First-principles data

When the transition state of the gas-phase protolysis Sc(Me-amd)Cp2 + HCl → ScCp2Cl + HMe-amd (singlet path, step 1 of 2; HMe-amd: N,N'-dimethylacetamidine, Me-amd: N,N'-dimethylacetamidinate) is calculated with ωB97X-D3(BJ), the Sc–N distance (bond broken in the reaction) is 2.22 Å, the Sc-N MBO (bond broken on reaction) is 0.97, the H–Cl distance (bond broken in the reaction) is 1.43 Å, the H-Cl MBO (bond broken on reaction) is 0.74, the Sc–Cl separation for the bond created by the reaction is 4.35 Å and the Sc-Cl MBO (bond formed on reaction) is 0.03.

We ran B3LYP-D4/C-PCM on the second TS in the Sc-N bond-breaking reaction of the ScN model cluster ScCl2(H2O)-NHSc(OH)2(H2O) with HF2⁻(aq) (3 further explicit waters, etchant at 1 mol/L, a path on which the metal first binds the new group; at this point: Sc-F forms) and found that its Sc–N distance to the leaving group is 2.151 Å, its imaginary frequency (absolute value) is 113 cm⁻¹, its incipient Sc–F bond length is 2.896 Å and its ∠(incoming group···central atom–leaving group) is 93 degrees.

We ran B3LYP-D4/C-PCM on the first transition state (TS1) for aqueous Sc-N scission in the ScN model cluster Sc(OH)F(H2O)-NHSc(OH)2(H2O) by HF in the presence of H3O⁺ (3 further explicit waters, etchant at 1 mol/L, its parts already together, a path on which the metal first binds the new group; at this point: Sc-F forms) and found that its Sc–N distance to the leaving group is 2.166 Å, its imaginary frequency (absolute value) is 108 cm⁻¹, its incipient Sc–F bond length is 2.967 Å and its ∠(incoming group···central atom–leaving group) is 91 degrees.

We ran ωB97X-D3(BJ) on the transition state of the gas-phase ligand exchange Sc(Me-amd)Cp2 + BH3 → ScHCp2 + BH2N(C(CH3)(NCH3))(CH3) (singlet path, step 2 of 2; Me-amd: N,N'-dimethylacetamidinate) and found that its Sc–N distance (bond broken in the reaction) is 2.36 Å, its Sc-N MBO (bond broken on reaction) is 0.28, its B–H distance (bond broken in the reaction) is 2.87 Å, its B-H MBO (bond broken on reaction) is 0.05, its Sc–H separation for the bond created by the reaction is 1.82 Å and its Sc-H MBO (bond formed on reaction) is 0.86.